DFT results

* tetragonal TiPt6Pd (No. 123), at p = 15 GPa: DFT-PBEsol lowest zone-center optical phonon frequency (negative if imaginary) 95.63 cm⁻¹
* trigonal Sc2S2Te (No. 164): TASK average electron effective mass 0.82 m_e
* tetragonal Y4HfRu (No. 123): DFT-PBEsol C33 50.81 GPa, C44 23.03 GPa, directionally averaged bare plasma frequency 3.145 eV, Drude plasma frequency for light polarized in the basal plane 3.154 eV, free-carrier plasma energy in the c direction 3.129 eV, bulk resistivity × MFP, directional mean 15.19 10⁻¹⁶ Ω m²
* ZrTiAg2In2 (P-4m2): PBEsol+DMFT largest screened d-shell local moment in the paramagnetic phase 0.103 μB, maximum short-time (τ = 0) d-shell moment 1.696 μB, quasiparticle mass renormalization 1.141